Calculated properties

Crystal & Symmetry & Theory & Calculated energy band gap [eV] \\
\hline
trigonal Sn₂Sc₆S & P-3m1, trigonal & BEEF-vdW & 0.00 \\